Computed values

- Ru2Ni (P-3m1): hybrid DFT (HSE06) (remark: doubtful: it includes the strain energy of another functional's geometry) formation energy 0.27 eV/atom